First-principles data

We ran PBEsol on HSE06 geometries on Mn on Ga's site in wurtzite GaN [P63mc] (charge +2, spin 1, about C3v symmetry, nucleus: Ga with 4 N at 1.94 to 1.95 Å, 5.51 Å from the atom with the most spin, mean of 3 alike) (remark: the isotropic part lacks core polarization) and found that its gallium-69 contact hyperfine constant is 0.67 MHz and its Ga-69 dipolar hyperfine constant A_dip (A∥ = A_iso + 2A_dip) is 0.10 MHz.